Calculated properties

PBE0 gives the Sc(Hf)-Lu(Hf) complex in monoclinic hafnium oxide [P2_1/c] an association energy for (Lu(Hf)–Sc(Hf))^0 from Lu(Hf)^0 + Sc(Hf)^0 (positive if bound) of 0.67 eV and an association energy for (Lu(Hf)–Sc(Hf))^-2 from Lu(Hf)^-1 + Sc(Hf)^-1 (positive if bound) of -0.17 eV.